Calculated properties

[DFT-PBEsol] tetragonal Ca2Fe2OS2F2 in I4/mmm, keeping the Sr2Fe2OS2F2 lattice (remark: doubtful): density of states within about 0.2 eV of the Fermi level = 0.545 states/eV per atom, spin polarisation near the Fermi level = -30.39 %